Computed values

Task: estimate the HSE06 result for tetragonal NaSr2BiTe (P4/nmm).
Answer: computed band gap 1.1 eV

Q: What does r2SCAN give for monoclinic Y5Ge4Se14 (C2/m)?
A: The shear modulus is 10 GPa and the Young's modulus is 26 GPa.

Q: What does r²SCAN+rVV10 give for orthorhombic Li2MgSnSe4 (Aem2)?
A: The net magnetic moment is 0.0 μB/atom.

Task: estimate the r2SCAN result for rhombohedral Gd15CuO24 (R-3).
Answer: net magnetic moment 0.0 μB/atom

Q: What does r2SCAN give for orthorhombic Ir2W3O12 (Cmm2)?
A: The net magnetic moment is 0.0 μB/atom.

Task: estimate the r2SCAN result for Sc5O4N2 (P-3m1).
Answer: mean surface energy of the equilibrium shape 0.55 J/m², share of the equilibrium shape on its main form of face 71 %, flatness of the equilibrium shape 5.34, elongation of the equilibrium shape 1, sphericity of the equilibrium shape 0.58 and formation energy of a 5 nm particle -3.008 eV per atom

Q: What does PBEsol give for Ni10In6PbGe10 (Amm2)?
A: The formation energy is -0.2 eV/atom.

Task: estimate the G0W0 from r²SCAN (with r²SCAN's spin-orbit coupling added) result for orthorhombic BeGaAsTe (P222_1).
Answer: computed least direct gap by G0W0 with spin-orbit coupling 2.33 eV and computed excess of the least direct gap over the band gap by G0W0 with spin-orbit coupling 0.00 eV

Q: What does r2SCAN give for orthorhombic CdCO3 (Cmcm)?
A: The shear modulus is 24 GPa and the Young's modulus is 66.5 GPa.

Task: estimate the r2SCAN result for the (111) surface of FeGa4 (P4/mmm).
Answer: surface energy 0.8 J/m2

Task: estimate the r²SCAN+rVV10 result for monoclinic Rb5Ce2GdS8 (C2/m).
Answer: shear modulus 21 GPa and Young's modulus 53 GPa

Q: What does r²SCAN+rVV10 give for triclinic Cd2(OH)F3·H2O (P1)?
A: The formation energy is -1.7 eV/atom.

Q: What does r2SCAN give for monoclinic ZrTa5C5 (C2/m)?
A: The shear modulus is 179 GPa and the Young's modulus is 445 GPa.

Q: What does r2SCAN give for LuY9Co8Al6 (Pm)?
A: The formation energy is -0.2 eV/atom.

Q: What does DD-RSH-CAM with spin-orbit coupling give for orthorhombic Pb4ZrTiO12 (Cmmm)?
A: The computed band gap is 3.0 eV.

Task: estimate the r2SCAN result for the monoclinic Si16C15N (120) surface (Pm) (remark: may be polar).
Answer: surface energy 2.6 J/m2